transition-state theory on r2SCAN+rVV10 run on amorphous Al2O3 with 7.2 OH per nm², reaction [C6H5O3P]H* + MoCl5 → [C6H5O3P]MoCl4* + HCl at a full inhibitor layer of phenylphosphonic acid (bound by PhPO3H2 + OH* → PC6H6O3* + H2O; 3.6 per nm²), less one molecule per cell,, 1.11 nm² cell, gas at 10 Pa (remark: not checked against measurements; an unconfirmed saddle; one patch of a glass that a learned potential made; the reference layer relaxed to a lower form; the slab has a lower form; with estimated vibrations) finished: log10 of the first-order pre-exponential factor for reaction of the adsorbed species in s⁻¹ at 400 °C = 13.2, decadic logarithm of the rate coefficient in s⁻¹ for reaction out of the adsorbed state at 400 °C = -2.4
transition-state theory on r2SCAN+rVV10 run on Cu2O(100) with 5.6 bridging OH per nm² (a model of copper's native oxide), carrying the product of Mo(cht)(CO)3 → Mo(cht)(CO)2* + CO, reaction Mo(cht)(CO)2* + H2 → MoH(CO)2(cht·H)*, 1.43 nm² cell, gas at 10 Pa (remark: not checked against measurements; the reference surface relaxed to a lower form; with estimated vibrations) finished: log10 of the first-order pre-exponential factor for reaction of the adsorbed species in s⁻¹ at 250 °C = 11.6, decadic logarithm of the rate coefficient in s⁻¹ for reaction out of the adsorbed state at 250 °C = 0.6
transition-state theory on r2SCAN+rVV10 run on model ruthenium native oxide, disordered RuO2 on Ru(0001), OH density 3.8 per nm², reaction Ru(tmm)(CO)3 → Ru(tmm)(CO)2* + CO (Ru(tmm)(CO)3 = tricarbonyl(trimethylenemethane)ruthenium) at a full inhibitor layer of butylphosphonic acid (bound by BuPO3H2 + OH* → PC4H10O3* + H2O; 3.8 per nm²), 1.57 nm² cell, gas at 10 Pa (remark: not checked against measurements; from a constrained structure, not a true saddle; one patch of a glass that a learned potential made; with estimated vibrations) finished: log10 of the first-order pre-exponential factor for reaction of the adsorbed species in s⁻¹ at 250 °C = 12.8, decadic logarithm of the rate coefficient in s⁻¹ for reaction out of the adsorbed state at 250 °C = -25.3
transition-state theory on r2SCAN+rVV10 run on amorphous HfO2 film surface with an areal OH density of 6.7/nm², reaction O-H* + HfCp(NMe2)3 → O-Hf(C5H5)(NMe2)2* + HNMe2 (HfCp(NMe2)3 = (cyclopentadienyl)tris(dimethylamido)hafnium) at a full inhibitor layer of trimethoxy(phenyl)silane (bound by SiPh(OMe)3 + H* → SiC8H11O2* + CH4O; 2.5 per nm²), 1.19 nm² cell, gas at 10 Pa (remark: not checked against measurements; a structure isn't fully relaxed; from a constrained structure, not a true saddle; one patch of a glass that a learned potential made; with estimated vibrations) finished: log10 of the first-order pre-exponential factor for reaction of the adsorbed species in s⁻¹ at 250 °C = 8.1, decadic logarithm of the rate coefficient in s⁻¹ for reaction out of the adsorbed state at 250 °C = -47.8
transition-state theory on r2SCAN+rVV10 run on clean copper (111) surface, reaction MoO2Cl2 → MoO2Cl* + Cl* at a full inhibitor layer of acetic acid (bound by AcOH → C2H3O2* + ½ H2; 6.7 per nm²), less one molecule per cell,, 1.48 nm² cell, gas at 10 Pa (remark: not checked against measurements; a small barrier may precede the bound state; from a constrained structure, not a true saddle; the inhibitors move aside, over an unknown barrier; the top is only an upper limit; the top may be a constrained point on the way into the layer; with estimated vibrations) finished: log10 of the first-order pre-exponential factor for reaction of the adsorbed species in s⁻¹ at 400 °C = 13.2, decadic logarithm of the rate coefficient in s⁻¹ for reaction out of the adsorbed state at 400 °C = 6.8, lg(rf / s⁻¹) per site, reverse reaction excluded, T = 400 °C = 4.2
transition-state theory on r2SCAN+rVV10 run on (2×1)-reconstructed Si(100) with each dimer capped by one NH2 and one H (NH2 groups all on the same side of the row), reaction [C4H9S]* + Hf(NMe2)4 → NMe2* + [C4H9S]Hf(NMe2)3 (Hf(NMe2)4 = tetrakis(dimethylamido)hafnium) at a full inhibitor layer of butanethiol (bound by BuSH + NH2* → C4H9S* + NH3; 3.4 per nm²), less one molecule per cell,, 1.18 nm² cell, gas at 10 Pa (remark: not checked against measurements; from a constrained structure, not a true saddle; with estimated vibrations) finished: log10 of the first-order pre-exponential factor for reaction of the adsorbed species in s⁻¹ at 250 °C = 8.6, decadic logarithm of the rate coefficient in s⁻¹ for reaction out of the adsorbed state at 250 °C = -0.3
transition-state theory on r2SCAN+rVV10 run on clean ruthenium (0001) surface, reaction Ru(tmm)(CO)3 → C7H5O3Ru* + H* (by C-H scission; Ru(tmm)(CO)3 = tricarbonyl(trimethylenemethane)ruthenium) at a full inhibitor layer of butylsilane (bound by SiH3(nBu) → SiC4H10* + H2; 6.3 per nm²), less one molecule per cell,, 1.57 nm² cell, gas at 10 Pa (remark: not checked against measurements; from a constrained structure, not a true saddle; the inhibitors move aside, over an unknown barrier; the reference layer relaxed to a lower form; with estimated vibrations) finished: log10 of the first-order pre-exponential factor for reaction of the adsorbed species in s⁻¹ at 250 °C = 12.5, decadic logarithm of the rate coefficient in s⁻¹ for reaction out of the adsorbed state at 250 °C = -30.9
transition-state theory on r2SCAN+rVV10 run on bare NiAl(110), reaction MoOCl4 → MoOCl3* + Cl*, 0.92 nm² cell, gas at 10 Pa (remark: this method missed its lab check on sticking probabilities) finished: log10 of the first-order pre-exponential factor for reaction of the adsorbed species in s⁻¹ at 250 °C = 12.2, decadic logarithm of the rate coefficient in s⁻¹ for reaction out of the adsorbed state at 250 °C = 12.1
transition-state theory on r2SCAN+rVV10 run on clean tungsten (110) surface, reaction MoO2Cl2 → MoO2Cl* + Cl* at a full inhibitor layer of butanethiol (bound by BuSH → C4H9S* + ½ H2; 6.1 per nm²), 1.48 nm² cell, gas at 10 Pa (remark: not checked against measurements; from a constrained structure, not a true saddle; the adsorbed precursor is ionized, so this holds only at about one per cell; the inhibitors move aside, over an unknown barrier; the top may be a constrained point on the way into the layer; with estimated vibrations) finished: log10 of the first-order pre-exponential factor for reaction of the adsorbed species in s⁻¹ at 400 °C = 12.2, decadic logarithm of the rate coefficient in s⁻¹ for reaction out of the adsorbed state at 400 °C = -5.6
transition-state theory on r2SCAN+rVV10 run on clean TiN(100), reaction SiMe2(nOct)(NMe2) → SiMe2(nOct)* + NMe2* (SiMe2(nOct)(NMe2) = (dimethylamino)dimethyl(octyl)silane), 1.78 nm² cell, gas at 10 Pa (remark: this method missed its lab check on sticking probabilities; crowded by its periodic images; with estimated vibrations) finished: log10 of the first-order pre-exponential factor for reaction of the adsorbed species in s⁻¹ at 250 °C = 12.6, decadic logarithm of the rate coefficient in s⁻¹ for reaction out of the adsorbed state at 250 °C = -1.5
transition-state theory on r2SCAN+rVV10 run on amorphous MoO3 with 4.1 OH per nm² (a model of molybdenum's native oxide), reaction Ru(EtCp)2 → C14H17Ru* + H* (by C-H scission; Ru(EtCp)2 = bis(ethylcyclopentadienyl)ruthenium) at a full inhibitor layer of aniline (bound by aniline + OH* → C6H6N* + H2O; 2.7 per nm²), less one molecule per cell,, 1.46 nm² cell, gas at 10 Pa (remark: not checked against measurements; from a constrained structure, not a true saddle; one patch of a glass that a learned potential made; with estimated vibrations) finished: log10 of the first-order pre-exponential factor for reaction of the adsorbed species in s⁻¹ at 250 °C = 13.6, decadic logarithm of the rate coefficient in s⁻¹ for reaction out of the adsorbed state at 250 °C = 2.0
transition-state theory on r2SCAN+rVV10 run on clean TiC(100), reaction Hf(NMe2)4 → C8H23HfN4* + H* (by C-H scission; Hf(NMe2)4 = tetrakis(dimethylamido)hafnium), 1.21 nm² cell, gas at 10 Pa (remark: this method missed its lab check on sticking probabilities) finished: log10 of the first-order pre-exponential factor for reaction of the adsorbed species in s⁻¹ at 250 °C = 14.4, decadic logarithm of the rate coefficient in s⁻¹ for reaction out of the adsorbed state at 250 °C = 4.7
transition-state theory on r2SCAN+rVV10 run on clean germanium (100) surface with p(2×2) ordering of buckled dimers, reaction Si3H8 → SiH2(SiH3)* + SiH3*, 1.28 nm² cell, gas at 10 Pa (remark: this method missed its lab check on sticking probabilities; a lower path may exist; with estimated vibrations) finished: log10 of the first-order pre-exponential factor for reaction of the adsorbed species in s⁻¹ at 250 °C = 13.2, decadic logarithm of the rate coefficient in s⁻¹ for reaction out of the adsorbed state at 250 °C = 4.1
transition-state theory on r2SCAN+rVV10 run on amorphous WO3 with 4.1 OH per nm² (a model of tungsten's native oxide), carrying the product of O-H* + Mo(NtBu)2(NMe2)2 → O-Mo(NtBu)2(NMe2)* + HNMe2, reaction Mo(NtBu)2(NMe2)* + H2 → MoH(NtBu)(NHtBu)(NMe2)*, 1.46 nm² cell, gas at 10 Pa (remark: not checked against measurements; one patch of a glass that a learned potential made; the precursor's own reaction is doubtful; with estimated vibrations) finished: log10 of the first-order pre-exponential factor for reaction of the adsorbed species in s⁻¹ at 250 °C = 10.7, decadic logarithm of the rate coefficient in s⁻¹ for reaction out of the adsorbed state at 250 °C = -4.6
transition-state theory on r2SCAN+rVV10 run on bare cubic TaN(100), distorted, reaction [C5H4N]* + MoCl5 → Cl* + [C5H4N]MoCl4* at a full inhibitor layer of pyridine (bound by pyridine → C5H4N* + ½ H2; 5.2 per nm²), 1.54 nm² cell, gas at 10 Pa (remark: not checked against measurements; a structure isn't fully relaxed; each molecule is taken to wait as the bound ion; from a constrained structure, not a true saddle; the adsorbed precursor is ionized, so this holds only at about one per cell; the ideal slab's distortion is peculiar to this cell; the reference layer relaxed to a lower form; with estimated vibrations) finished: log10 of the first-order pre-exponential factor for reaction of the adsorbed species in s⁻¹ at 400 °C = 10.4, decadic logarithm of the rate coefficient in s⁻¹ for reaction out of the adsorbed state at 400 °C = -27.1
transition-state theory on r2SCAN+rVV10 run on amorphous TiO2 with 4.1 OH per nm², carrying the product of O-H* + Mo(MeCp)(CO)2(NO) → O-Mo(CO)2(NO)* + MeCpH, reaction Mo(CO)2(NO)* + H2 → Mo(CO)(NO)(H2)* + CO, 1.46 nm² cell, gas at 10 Pa (remark: not checked against measurements; one patch of a glass that a learned potential made; with estimated vibrations) finished: log10 of the first-order pre-exponential factor for reaction of the adsorbed species in s⁻¹ at 250 °C = 14.1, decadic logarithm of the rate coefficient in s⁻¹ for reaction out of the adsorbed state at 250 °C = -5.9